{"formula": "cubic Zr₆AgSn", "sg": "Pm3̄", "xc": "PBEsol", "compression modulus [GPa]": 112}
{"formula": "tetragonal HfReIr₂Co₂Al₂", "sg": "P4̄m2", "xc": "MACE-MPA-0 (machine-learned potential)", "lowest optical-branch frequency at the BZ center (negative for an imaginary mode) [1/cm]": 73.61}
{"formula": "TiCo6Si5", "sg": "Cmmm", "case": "at 6 GPa", "xc": "HISS", "atomic volume [Å3/atom]": 10.5}
{"formula": "monoclinic Ca₄Sn₂S₃O₅", "sg": "Pm", "case": "+1% (001) biaxial strain", "xc": "r2SCAN", "atomic volume [Å3/atom]": 17.7}
{"formula": "monoclinic Pd₈AgAu", "sg": "P2/m", "xc": "EAM (force field)", "remark": "without LO-TO splitting", "top zone-centre optical mode [1/cm]": 204}
{"formula": "tetragonal SrLa₂Nb₂O₉", "sg": "I4/mmm", "xc": "MACE-MPA-0 (machine-learned potential)", "atomic volume [Å3/atom]": 14.5}
{"formula": "Ba4Mg4AsP3O2", "sg": "Amm2", "case": "-4.5% biaxial strain in the (010) plane", "xc": "HSE06", "calculated minimum vertical band gap [eV]": 0.625, "average in-plane normal stress (+ tensile, − compressive) [GPa]": -7.411}
{"formula": "rhombohedral ordered Zr₀.₇₅Ti₀.₂₅S₂", "sg": "R3̄m", "case": "at a pressure of 1 GPa", "xc": "LDA", "calculated electronic band gap [eV]": 0.24}
{"formula": "orthorhombic LaIrPb₂", "sg": "Cmcm", "xc": "HISS", "density of electronic states g(E) within roughly 0.2 eV on either side of the Fermi level [states/eV per atom]": 0.378}
{"formula": "TiZr6Bi", "sg": "P-3", "xc": "HSEsol", "remark": "doubtful: it includes the strain energy of another functional's geometry", "configurational energy (Pm3̄ ordering taken as zero) [meV/atom]": 0.357}
{"formula": "4Hb-TaS₂", "case": "+3% axial strain in the [11̄00] direction", "xc": "LDA", "density of electronic states g(E) within roughly 0.4 eV on either side of the Fermi level [states/eV per atom]": 0.521, "energy difference ΔE with respect to the unstrained lattice [meV/atom]": 8.851, "tension-positive uniaxial stress [GPa]": 5.321}
{"formula": "cubic ordered Cd₀.₇₅Hg₀.₂₅S", "sg": "Pm3̄m", "xc": "HSE06", "calculated electronic band gap [eV]": 0.00}